First-principles data

DFT-HSE06 predicts that the (001) surface of CsAlTe2 in C2/c (11.9 Å film) has an electron affinity (EA) of 2.36 eV.

DFT-PBEsol gives orthorhombic Ga3PAs2(110) in C222_1 (15.9 Å film) an electron affinity (EA) of 4.12 eV.

DFT-HSE06 predicts that monoclinic Ga3NAsSb(010) in Cm (3.8 Å film) has an electron affinity (EA) of 3.38 eV.

optB88-vdW predicts that a two-dimensional crystal of triclinic ordered SnS0.5Se1.5 in P-1 (1 layer) has an electron affinity (EA) of 5.37 eV.

DFT-PBEsol gives tetragonal TaAsO5(100) in P4/n (13.3 Å film) an electron affinity (EA) of 5.23 eV.

DFT (LDA) gives a (010) surface slab of ordered Mg0.5Hg0.5S (about 9 Å thick (on the ordered crystal's own axes), with Pb for the outermost Hg) an electron affinity (EA) of 4.86 eV.

HSE12s predicts that the (010) surface of Rb2SrSn2Se4 in C2/m (8.4 Å film) has an electron affinity (EA) of 2.52 eV.

vdW-DF3-opt2 predicts that Al substituting for Ga (site 3 of 3) in a sheet of InGa3Se4 (1 in 12) has an electron affinity (EA) of 4.44 eV.

DFT (LDA) predicts that the (010) surface of Pb3CdSeTe3 in Cm (4.4 Å film) has an electron affinity (EA) of 3.44 eV.

DFT-HSE06 gives rutile vanadium dioxide(110) (12.8 Å film) (remark: doubtful) an electron affinity (EA) of 6.37 eV.

HISS gives the (010) surface of K2HgTe2 in C2/m (10.6 Å film) an electron affinity (EA) of 2.52 eV.

DFT-HSE06 predicts that the (11-20) surface of InBi in P63mc (9.5 Å film) has an electron affinity (EA) of 3.80 eV.

HLE17 predicts that the (010) surface of TlHClBr in Cm (15.0 Å film) has an electron affinity (EA) of 2.75 eV.

HISS gives the (110) facet of orthorhombic Cs2Ni3S4 (cesium nickel sulfide) in Fmmm (7.6 Å film) an electron affinity (EA) of 2.97 eV.

HSE06+D3 gives a two-dimensional crystal of monoclinic BiSbS3 in C2/m (2 layers) an electron affinity (EA) of 4.60 eV.

rev-vdW-DF2+U predicts that a sheet of FeC6Sn2N6 in P-3 (2 layers) has an electron affinity (EA) of 1.91 eV.